- α-quartz SiO2(0001) with 9.7 geminal silanols per nm², etch step (*O)2SiF2 + PF3(g) → (*O)SiF3 + *OPF2 (PF3 breaking the Si-O back bond), 1.44 nm² cell: transition-state theory on rev-vdW-DF2//r²SCAN+rVV10 (remark: r2SCAN+rVV10 missed its lab check on barriers) log10 of the rate of crossing the barrier in s⁻¹ (from the gas at 1 Torr, per free site, 25 °C) -45.6, log10 of the rate of crossing the barrier in s⁻¹ (from the gas at 1 Torr, per free site, 250 °C) -25.9, log10 of the rate of crossing the barrier in s⁻¹ (from the gas at 1 Torr, per free site, 600 °C) -15.2, log10 of the rate constant of crossing the barrier in s⁻¹ (from the adsorbed state, 25 °C) -37.7, log10 of the rate constant of crossing the barrier in s⁻¹ (from the adsorbed state, 250 °C) -17.0
- H-terminated Si(001)-(2×1) except at the reaction site, reaction Si3H8(g) → Si2H5* + SiH3* (dissociative adsorption; Si2H5 goes to the Ge atom and SiH3 to the Si atom) at the two atoms of one dimer (bare Si and bare Ge), 2.36 nm² cell: transition-state theory on r²SCAN+rVV10 (remark: this method missed its lab check on barriers) log10 of the rate of crossing the barrier in s⁻¹ (from the gas at 1 Torr, per free site, 400 °C) 1.3, log10 of the rate of crossing the barrier in s⁻¹ (from the gas at 1 Torr, per free site, 600 °C) 1.1, log10 of the rate of crossing the barrier in s⁻¹ (from the gas at 1 Torr, per free site, 800 °C) 1.1, log10 of the rate of crossing the barrier in s⁻¹ (from the gas at 1 Torr, per free site, 1000 °C) 1.0, log10 of the rate constant of crossing the barrier in s⁻¹ (from the adsorbed state, 400 °C) 9.4, log10 of the rate constant of crossing the barrier in s⁻¹ (from the adsorbed state, 600 °C) 10.1
- H-terminated Ge(001)-(2×1) except at the reaction site, reaction SiH3CH3(g) → SiH3* + CH3* (dissociative adsorption) at the two atoms of one dimer (bare Ge and bare Ge), 2.56 nm² cell: transition-state theory on RPBE//r²SCAN+rVV10 (remark: r2SCAN+rVV10 missed its lab check on barriers) log10 of the rate of crossing the barrier in s⁻¹ (from the gas at 1 Torr, per free site, 300 °C) -14.2, log10 of the rate of crossing the barrier in s⁻¹ (from the gas at 1 Torr, per free site, 400 °C) -11.9, log10 of the rate of crossing the barrier in s⁻¹ (from the gas at 1 Torr, per free site, 500 °C) -10.1
- clean 2×1-reconstructed Si(001) surface containing rebonded SB steps, reaction SiHCl3(g) → SiCl3* + H* (dissociative adsorption) at the two atoms of the upper terrace's last dimer (bare Si and bare Si), 4.73 nm² cell: transition-state theory on HSE06-D3(BJ)//r²SCAN+rVV10 (remark: r2SCAN+rVV10 missed its lab check on barriers; the steps were kept buckled, though a level form with spins is lower in some methods) log10 of the rate of crossing the barrier in s⁻¹ (from the gas at 1 Torr, per free site, 400 °C) 2.1, log10 of the rate of crossing the barrier in s⁻¹ (from the gas at 1 Torr, per free site, 600 °C) 2.0, log10 of the rate of crossing the barrier in s⁻¹ (from the gas at 1 Torr, per free site, 800 °C) 1.9, log10 of the rate of crossing the barrier in s⁻¹ (from the gas at 1 Torr, per free site, 1000 °C) 1.9, log10 of the rate constant of crossing the barrier in s⁻¹ (from the adsorbed state, 400 °C) 8.8, log10 of the rate constant of crossing the barrier in s⁻¹ (from the adsorbed state, 600 °C) 9.5
- amorphous HfO2 at zero adsorbate coverage, etch step *HfF + HF(g) → *HfF-F + H (on 1 O) (HF splitting its H-F bond; once the site has reacted with 1 HF), 1.19 nm² cell: transition-state theory on r²SCAN+rVV10 (remark: not checked against measurements; one patch of a glass that a learned potential made) log10 of the rate of crossing the barrier in s⁻¹ (from the gas at 1 Torr, per free site, 600 °C) 4.2, log10 of the rate constant of crossing the barrier in s⁻¹ (from the adsorbed state, 25 °C) 7.5, log10 of the rate constant of crossing the barrier in s⁻¹ (from the adsorbed state, 250 °C) 9.4, log10 of the rate constant of crossing the barrier in s⁻¹ (from the adsorbed state, 600 °C) 10.4
- H-covered (000-1) surface of 4H-SiC, reaction CH3(g) + H* → CH4(g) (abstraction by a radical) at a surface C atom, 0.98 nm² cell: transition-state theory on ωB97M-V//r²SCAN+rVV10 (remark: r2SCAN+rVV10 missed its lab check on barriers) log10 of the rate of crossing the barrier in s⁻¹ (from the gas at 1 Torr, per free site, 1100 °C) 3.0, log10 of the rate of crossing the barrier in s⁻¹ (from the gas at 1 Torr, per free site, 1350 °C) 3.3, log10 of the rate of crossing the barrier in s⁻¹ (from the gas at 1 Torr, per free site, 1600 °C) 3.5
- β-Si3N4(0001) surface with 6.0 NH2 and 6.0 NH groups per nm², etch step (*N)Si(OH)3 + HF(g) → *NH + SiF(OH)3(g) (HF breaking the last Si-N back bond; once the site has reacted with 2 H2O), 1.50 nm² cell: transition-state theory on ωB97M-V//r²SCAN+rVV10 (remark: r2SCAN+rVV10 missed its lab check on barriers; a higher saddle may lie on the way; a lower path may exist) log10 of the rate of crossing the barrier in s⁻¹ (from the gas at 1 Torr, per free site, 250 °C) -2.7, log10 of the rate of crossing the barrier in s⁻¹ (from the gas at 1 Torr, per free site, 600 °C) -0.6, log10 of the rate constant of crossing the barrier in s⁻¹ (from the adsorbed state, 25 °C) -9.1, log10 of the rate constant of crossing the barrier in s⁻¹ (from the adsorbed state, 250 °C) 0.4, log10 of the rate constant of crossing the barrier in s⁻¹ (from the adsorbed state, 600 °C) 5.4